DFT results

ordered Hg0.5Zn0.5Se [I-42d]
functional: HSE06
theoretical energy band gap: 1.00 eV

Li2RbCsCl4 [P4mm]
functional: HSE06
theoretical energy band gap: 6.47 eV

orthorhombic InS [Pnnm]
functional: r²SCAN+rVV10
theoretical energy band gap: 1.41 eV
measured: band gap 1.9 eV (orthorhombic)

thortveitite-type In2Ge2O7
functional: HSE06
theoretical energy band gap: 3.86 eV
measured: band gap 4.43 eV

TeO2 [P3121]
functional: G0W0 with spin-orbit coupling
theoretical energy band gap: 4.11 eV
measured: TeO2 (amorphous): optical gap 3.79 eV (bulk glass)

GaZn2PS2 [Imm2]
functional: HSE06
theoretical energy band gap: 3.10 eV

Mo2ScKO8 [P-3m1]
functional: HSE06
theoretical energy band gap: 5.19 eV

PdSiS3 [Pmma]
functional: HSE06+D3
theoretical energy band gap: 2.03 eV

LiCdBSe3 [P21]
functional: r²SCAN+rVV10
theoretical energy band gap: 2.35 eV

MoZnBa3O7 [Cmcm]
functional: HSE06
theoretical energy band gap: 3.19 eV

TbBiNb2O8 [C2]
functional: HSE06
remark: 4f levels left out
theoretical energy band gap: 4.05 eV

Nb2LiKO6 [R3]
functional: G0W0 with spin-orbit coupling
theoretical energy band gap: 4.57 eV